Computed values

MnIrB (Cmcm), (131)-oriented surface by r2SCAN → vacuum work function 4.57 eV